Zr4C3 (space group C2/m, #12), isolated Be impurity | r2SCAN meta-GGA | heat of solution of Be 0.34 eV | heat of solution of Be at saturation 0.61 eV | change of volume by one atom of Be 7.5 Å³
Zr5ScN6 (space group C2/m, #12), isolated Be impurity | r2SCAN meta-GGA | heat of solution of Be 0.11 eV | heat of solution of Be at saturation 1.45 eV | change of volume by one atom of Be -4.2 Å³